Simulation summary

## Ca3MgTe4O16 (C2)
MACE-MPA-0 (machine-learned potential) results
arithmetic mean of the Voigt and Reuss shear moduli: 44.23 GPa
E_Hill: 115.8 GPa
Hill-averaged Poisson ratio: 0.309
longitudinal wave velocity of the polycrystalline aggregate: 5.772 km s⁻¹
polycrystalline transverse sound velocity: 3.034 km s⁻¹
θD from the mean sound velocity: 428.3 K

## W2Ru3Ni (Cm)
MACE-MPA-0 (machine-learned potential) results
arithmetic mean of the Voigt and Reuss shear moduli: 81.83 GPa
E_Hill: 221.7 GPa
Hill-averaged Poisson ratio: 0.354
longitudinal wave velocity of the polycrystalline aggregate: 5.063 km s⁻¹
polycrystalline transverse sound velocity: 2.404 km s⁻¹
θD from the mean sound velocity: 332.0 K

## In5AlSb6 (Pm)
PET-MAD-S 1.6 (machine-learned potential) results
arithmetic mean of the Voigt and Reuss shear moduli: 21.15 GPa
E_Hill: 54.74 GPa
Hill-averaged Poisson ratio: 0.294
empirically estimated Vickers hardness: 3.193 GPa
longitudinal wave velocity of the polycrystalline aggregate: 3.657 km s⁻¹
polycrystalline transverse sound velocity: 1.975 km s⁻¹

## Fe2PtAlC (P4/mmm)
PET-OMat-S (machine-learned potential) results
arithmetic mean of the Voigt and Reuss shear moduli: 63.89 GPa
E_Hill: 170.7 GPa
C11: 324.0 GPa
C12: 124.8 GPa
C13: 82.40 GPa
C33: 337.0 GPa

## Mg3BeN2O (P4/mmm)
r2SCAN results
arithmetic mean of the Voigt and Reuss shear moduli: 78.13 GPa
E_Hill: 196.9 GPa
C11: 302.4 GPa
C12: 21.77 GPa
C13: 62.09 GPa

## SrCuCl4 (I4/mcm)
SevenNet-0 (machine-learned potential) results
arithmetic mean of the Voigt and Reuss shear moduli: 11.34 GPa
E_Hill: 30.64 GPa
C11: 49.06 GPa
C12: 24.30 GPa
C13: 24.40 GPa
C33: 66.02 GPa

## Nb6MnMg (Pm-3), lattice fixed to that of Nb6MnAl
PET-OMat-S (machine-learned potential) results
arithmetic mean of the Voigt and Reuss shear moduli: 36.22 GPa
E_Hill: 101.4 GPa
C11: 308.2 GPa
C12: 98.74 GPa
C44: 14.36 GPa
Hill-averaged Poisson ratio: 0.400

## Cu2ZnGeSTe3 (Amm2)
PET-MAD-S 1.6 (machine-learned potential) results
arithmetic mean of the Voigt and Reuss shear moduli: 22.15 GPa
E_Hill: 58.61 GPa
max. Γ phonon freq. (computed cell): 317.9 cm⁻¹
E − E(Cm ordering): 32.91 meV per atom
Hill-averaged Poisson ratio: 0.323
longitudinal wave velocity of the polycrystalline aggregate: 3.875 km s⁻¹

## Mn4RuGe (Cmmm)
MACE-MPA-0 (machine-learned potential) results
arithmetic mean of the Voigt and Reuss shear moduli: 75.77 GPa
E_Hill: 194.6 GPa
Hill-averaged Poisson ratio: 0.284
longitudinal wave velocity of the polycrystalline aggregate: 5.270 km s⁻¹
polycrystalline transverse sound velocity: 2.893 km s⁻¹
θD from the mean sound velocity: 419.1 K

## TaMoNi12Ga2 (I4/mmm)
MACE-MPA-0 (machine-learned potential) results
arithmetic mean of the Voigt and Reuss shear moduli: 94.90 GPa
E_Hill: 246.1 GPa
C11: 342.2 GPa
C12: 99.20 GPa
C13: 161.9 GPa
C33: 283.4 GPa

## ZrZnPbAl (Pmmm)
PET-OMat-S (machine-learned potential) results
arithmetic mean of the Voigt and Reuss shear moduli: 29.72 GPa
E_Hill: 79.06 GPa
Hill-averaged Poisson ratio: 0.330
longitudinal wave velocity of the polycrystalline aggregate: 3.806 km s⁻¹
polycrystalline transverse sound velocity: 1.916 km s⁻¹
θD from the mean sound velocity: 235.5 K

## Sc5Sb4Se (Immm)
MACE-MPA-0 (machine-learned potential) results
arithmetic mean of the Voigt and Reuss shear moduli: 42.18 GPa
E_Hill: 103.7 GPa
Hill-averaged Poisson ratio: 0.229
longitudinal wave velocity of the polycrystalline aggregate: 4.744 km s⁻¹
polycrystalline transverse sound velocity: 2.812 km s⁻¹
θD from the mean sound velocity: 318.7 K

## Ba4PtAu (C2/m)
PET-OMat-S (machine-learned potential) results
arithmetic mean of the Voigt and Reuss shear moduli: 7.09 GPa
E_Hill: 17.87 GPa
Hill-averaged Poisson ratio: 0.260
longitudinal wave velocity of the polycrystalline aggregate: 2.024 km s⁻¹
polycrystalline transverse sound velocity: 1.153 km s⁻¹
θD from the mean sound velocity: 104.4 K

## YPd2Zn3 (P6/mmm)
PET-OMAD-S (machine-learned potential) results
arithmetic mean of the Voigt and Reuss shear moduli: 49.66 GPa
E_Hill: 130.4 GPa
C11: 171.7 GPa
C12: 76.83 GPa
C13: 85.71 GPa
C33: 212.8 GPa

## NaZnP (P-6m2)
optB88-vdW results
arithmetic mean of the Voigt and Reuss shear moduli: 17.31 GPa
E_Hill: 45.51 GPa
C11: 143.1 GPa
C12: 49.98 GPa
C13: 1.28 GPa

## CdIn4Sb4S (R3m)
PET-OMat-S (machine-learned potential) results
arithmetic mean of the Voigt and Reuss shear moduli: 15.74 GPa
E_Hill: 41.64 GPa
C11: 64.00 GPa
C12: 28.96 GPa
C13: 23.30 GPa
C33: 73.71 GPa